Cd₄SSe₂Te (Pm) by PBEsol (remark: doubtful: it includes the strain energy of another functional's geometry) => enthalpy of mixing ΔH_mix from the Pmm2 end members Cd₄SSe₃ and Cd₄STe₃ 7.099 meV atom⁻¹